Calculated properties

We ran PBEsol on Ag4 cluster on Ti(0001) (unreacted with the surface) (remark: the same calculation in r2SCAN+rVV10 missed its lab check; a larger cell may hold a lower, longer shape; the program warned about an electronic state; the slab's magnetism may be an artefact) and found that its energy of the heaped or upright form less the flat-lying form is 1.35 eV.

We ran rev-vdW-DF2 on an ordered monolayer of the amine C4H11N (R-NH2 → RNH2*, R = butyl) on clean (101) facet of anatase-phase TiO2 (packing density 3.45 molecules/nm², 2 per supercell) (remark: this kind of calculation missed its lab check) and found that its monolayer thickness (top atom of the uncoated surface to top atom of the molecules, excluding H) is 4.1 Å.

When an isolated pair of neutral Y and Nb atoms (lowest electronic state found, positive if the Nb end is positive) is calculated with scalar-relativistic r2SCAN, the μ at 0.3 Å separation is -0.94 D, the μ at 0.4 Å separation is 1.66 D, the μ at 0.45 Å separation is -0.43 D, the μ at 0.5 Å separation is -0.45 D, the μ at 0.6 Å separation is -0.44 D and the μ at 0.7 Å separation is -0.56 D.

We ran r2SCAN-D4//PBE0-D3(BJ) on the gas-phase reaction Zr(NMe2)3(OMe) → ZrH(NMe2)3 + HCHO (remark: not checked against measurements) and found that its heat of reaction at 298 K (ΔH, negative if exothermic) is 257.7 kJ/mol.

We ran r2SCAN-D4//ωB97X-D3(BJ) on the gas-phase dissociative electron attachment e⁻ + Sn(O)Me → SnO + CH3⁻ (remark: not checked against measurements) and found that its thermochemical threshold at 0 K is 0.75 eV.

We ran r2SCAN+rVV10 on a free-standing (101) film of 8 cation layers cut from polar orthorhombic (Pca21) HfO2 (polar axis c, at -1.5% biaxial strain, with 1 × (OH⁻ added on the positive face and H⁺ added on the negative face) per 35 Å² cell) (remark: not checked against measurements) and found that its avg. O bond length (O CN = 2, positive polar face) is 2.01 Å, its average Bader charge on O atoms bonded to 2 cations at the positively polarized surface is -1.27 e, its avg. O bond length (O CN = 3, positive polar face) is 2.15 Å, its average Bader charge on O atoms bonded to 3 cations at the positively polarized surface is -1.32 e, its average M–OH distance for OH bridging 2 metal centers on the P+ side is 2.20 Å and its mean q_Bader of OH bound to 2 cations (P+ surface) is -0.69 e.

When a Hf atom (bonded to 6 O at 1.95 to 2.43 Å; 2.0 Å from the defect's centre; 2.2 Å into the amorphous HfO2 from the interface) at an O dangling bond (backed by two Hf) (charge -1; 1.2 Å into the amorphous HfO2 from the interface) in a stack of HfO2 (amorphous) on WS2 (monolayer) is calculated with HSE06 ΔSCF on HSE06+D3(BJ) geometries (remark: atoms' shifts narrowly missed their lab check; one small model of the interface; the frozen core made Hf's shifts 21% too large in test molecules), the Hf 4f chemical shift relative to the same atom in the absence of the defect is -0.59 eV.

When a Ca substitutional on Si in 3C-SiC (defect charge +1, spin moment 3 μB, phonon-electron scattering not included) is calculated with r2SCAN + T-matrix and Boltzmann transport (remark: this method missed its lab check on dopants that give free carriers; the defect's scattering is probably a little low; leaves out scattering by the defect's spin or reorientation; may not be converged in the phonon mesh), the defect concentration at which κ_latt(300 K) is 10% below its defect-free value is 2.2e+18 cm^-3 and the defect concentration at which κ_latt(300 K) is 50% below its defect-free value is 3.6e+19 cm^-3.

We ran rev-vdW-DF2 on CoH(PF3)4 on the Al/Co-terminated (110) surface of CoAl at an initial PF3 coverage of 1.9 nm⁻² (A = 1.6 nm²) (remark: this method missed its lab check on clean surfaces) and found that its E_ads (negative if bound) is -0.68 eV and its weakening of adsorption relative to the clean surface (positive if weaker) is -0.15 eV.

We ran r2SCAN+rVV10 on fluorinated monoclinic ZrO2 (001) surface with 7.5 F in bridging sites per nm², after 5.6 HF per nm² adsorbed (cell area 1.07 nm²) (remark: a rebuilt layer, which a real surface needn't reach) and found that its E_VBM − E_vac for the upper half of the slab is -8.22 eV and its LUMO level of the upper half of the slab relative to vacuum is -3.80 eV.

We ran r2SCAN+rVV10 on a Co substitutional on Ga in zincblende GaSb (F-43m, cubic) and found that its shortest Co–Sb bond length, q = 0 is 2.51 Å, its Co displacement from the ideal lattice site, charge state 0 is 0.09 Å, its shortest Co–Sb bond length, q = -1 is 2.53 Å and its Co displacement from the ideal lattice site, charge state -1 is 0.08 Å.

We ran CCSD(T)//ωB97X-D3(BJ) on gaseous Re(NH2) (name: amidorhenium) (remark: not checked against measurements; includes a large, rough spin-orbit shift; a structure keeps a stray imaginary mode) and found that its anion vertical electron detachment energy (VEDE) is 0.84 eV.